- Mo (space group Im-3m), Hf substituting for Mo at the (112) coherent twin boundary: DFT-r2SCAN (remark: not checked against measurements) segregation energy at the site closest to the fault plane (negative = bound) -0.052 eV
- amorphous InGaO_x (In/Ga = 1/1), O atom (bonded to 2 In and 1 Ga at 1.87 to 2.12 Å), defect-free, quenched sample 2: LAK on r2SCAN geometries (remark: such values missed their lab check; a learned potential made the glass) nuclear quadrupole coupling constant C_Q of ¹⁷O 3.57 MHz